First-principles data

Calculations on an isolated slab with 5 metal-atom layers built from bulk ferroelectric Pca21 Hf₀.₅Zr₀.₅O₂ in the (111) orientation (adsorbed OH⁻/H⁺ pairs at 1 per 45 Å² (anion on the positive face, cation on the negative), alternately stacked Hf and Zr planes, polar direction parallel to c) with r2SCAN+rVV10 (remark: not checked against measurements) yield an average M–(μ_2-OH) bond length at the P+ surface of 2.26 angstrom and a mean q_Bader of OH bound to 2 cations (P+ surface) of -0.69 e.
Calculations on a free-standing (111) film of 6 cation layers cut from polar orthorhombic (Pca21) HfO2 (polar axis c, 1×2 cell, with 2 × (OH⁻ added on the positive face and H⁺ added on the negative face) per 90 Å² cell) with r2SCAN+rVV10 (remark: not checked against measurements) yield an average M–(μ_2-OH) bond length at the P+ surface of 2.22 angstrom and a mean q_Bader of OH bound to 2 cations (P+ surface) of -0.69 e.